DFT results

DFT (r2SCAN) predicts that HfLaO in Pbcm has a volume of 18.9 Å³/atom.